LiCaFeAs2 [P2_1/c, monoclinic] by DFT (r2SCAN) -> volume 21 Å³ per atom
KW2O6 [Fm-3m] by DFT (r2SCAN) -> logarithmic mean energy of the phonons that couple in r2SCAN 39.1 meV, product of λ and the phonons' mean square energy in r2SCAN 658 meV²
BCN [P3m1, trigonal] by DFT (r2SCAN) -> formation energy -0.7 eV per atom
RhHg2 [Fm-3m] by PBEsol with the coupling to phonons -> Sommerfeld coefficient γ 3.88 mJ/(mol K²)
LiCaSiPN4 [I-4, tetragonal] by r2SCAN+rVV10 -> calculated band gap 5.3 eV
SnBrF [P4/nmm, tetragonal] by r2SCAN with independent particles and HSE06's gap, where absorption reaches 1 per μm (remark: by direct transitions alone, 1.21 eV above the indirect gap) -> photon energy at which absorption reaches 1 per μm 3.95 eV
Li3VS4 [I-42m, tetragonal] by hybrid DFT (HSE06) -> calculated band gap 2.6 eV
Ti2SiC MAX phase by DFT (r2SCAN) -> formation energy -0.9 eV per atom